Formula & Space group & System & Method & Remark & Result \\
\hline
gas-phase dissociation PCl2(SMe) → PCl2 + SMe & - & - & B2GP-PLYP-D3(BJ)//ωB97X-D3(BJ) & not checked against measurements & bond dissociation energy (BDE) at 0 K 2.61 eV \\
gaseous In(OEt)⁺ & - & doublet, cation of: ethoxoindium & ωB97X-D3(BJ) & - & internuclear separation R(In–O) 2.469 Å \\
WC & P-6m2 & cleavage on the (0001) plane, WC-type structure, cut between atomic planes 1.42 Å apart, with C outermost on one side and W on the other & DFT (r2SCAN) & not checked against measurements & relaxed work of separation W_sep in the 1×1 surface cell (both surfaces combined) 9.97 J m-2; unrelaxed work of separation (both surfaces combined) 12.40 J m-2; maximum traction under rigid separation 98.8 GPa; opening displacement at peak traction 0.55 Å; unrelaxed cleavage energy per broken bond 1.89 eV \\
Sc-doped wurtzite AlN with Sc on 33.3% of cation sites & - & (0001) film at +1% biaxial strain, one quasi-random Al32Sc16N48 cell, single domain & DFT (r2SCAN) & not checked against measurements & d33,eff of a clamped film along the film normal 14.80 pm/V \\
copper (Cu) & Fm-3m & interstitial carbon atom at an extrinsic-type stacking fault lying in the (111) plane & PBEsol on r2SCAN geometries & not checked against measurements & segregation energy at the lowest-energy site in the fault (negative = bound) -0.129 eV; segregation energy at the lowest-energy site near the fault (negative = bound) -0.127 eV \\
single-atom H adsorbate on the Co(0001) facet & - & - & rev-vdW-DF2 & this method missed its lab check & H2(g)-referenced formation energy -0.55 eV \\
Al2Ti & Cmmm & 0.2 at.% excess Ti, with the a axis shorter than b & RPBE + transition-state theory with r2SCAN vibrations & the same calculation in r2SCAN missed its lab check on diffusion in compounds; a lower path may exist & activation energy for net-transport (non-tracer) diffusion of whole formula units along the c axis at 300 °C 2.36 eV; common logarithm of the c-axis net-transport diffusivity (not the tracer value) of whole formula units in cm²/s at 100 °C -35.6; common logarithm of the c-axis net-transport diffusivity (not the tracer value) of whole formula units in cm²/s at 300 °C -24.5; common logarithm of the c-axis net-transport diffusivity (not the tracer value) of whole formula units in cm²/s at 400 °C -21.4 \\
aqueous conversion of [SbF(OH)4]²⁻ (distorted square pyramidal, singlet) to [SbOF(OH)2]²⁻ (seesaw, singlet) & - & balanced by liquid water & ωB97M-V/SMD//B3LYP-D4 with no outer waters & not checked against measurements & standard Gibbs free energy change at 25 °C 1.2 kJ/mol \\
gas-phase addition of HCl to MoO2Cl2 to form MoO(OH)Cl3 & - & - & transition-state theory with Eckart tunneling on ωB97M-V//ωB97X-D3(BJ) & not checked against measurements; part of the path wasn't followed, so the barrier may be higher; may be far slower at low pressure & base-10 logarithm of the limiting high-pressure rate constant k∞ in cm³ molecule⁻¹ s⁻¹ at 100 °C -22.8; base-10 logarithm of the limiting high-pressure rate constant k∞ in cm³ molecule⁻¹ s⁻¹ at 200 °C -20.8; base-10 logarithm of the limiting high-pressure rate constant k∞ in cm³ molecule⁻¹ s⁻¹ at 300 °C -19.5; base-10 logarithm of the limiting high-pressure rate constant k∞ in cm³ molecule⁻¹ s⁻¹ at 400 °C -18.5 \\
monoclinic hafnia & - & (C_O + Sn_Hf) complex, charge +4, at a 3-fold site of O, C1 symmetry, local vibrational mode: the highest of 3, mainly a stretch of O-C & PBEsol at r2SCAN's lattice & its lab check passed, but had no case like this & mode frequency (harmonic) 1496 cm-1 \\
amorphous SiO2 with a methylated surface, used as a model of SiOCH, having 2.8 Si-CH3 and 1.4 OH per square nanometer & - & reaction O-H* + AlMe2(OiPr) → O-AlMe(OiPr)* + CH4 (AlMe2(OiPr) = isopropoxodimethylaluminium), 1.45 nm² cell & optB88-vdW//r2SCAN+rVV10 & not checked against measurements; one patch of a glass that a learned potential made; the slab may have a lower form & adsorbed-product state energy with respect to the isolated reactants -2.64 eV; reaction energy from the separated reactants to the separated products -2.42 eV; energy required to desorb the gaseous product 0.22 eV \\
TiN(100) surface, no adsorbates or surface termination groups & - & reaction Hf(NMe2)3* → Hf(NMe2)2* + NMe2* (further dissociation; following Hf(NMe2)4 → Hf(NMe2)3* + NMe2*; the grafted Hf is bonded to one N of the surface), 1.16 nm² cell & r2SCAN+rVV10 & its electronic state is in doubt & R(Hf-N) in the transition-state geometry, bond broken 3.42 Å; lower bound on the size of the imaginary frequency along the reaction coordinate at the TS 206 cm-1 \\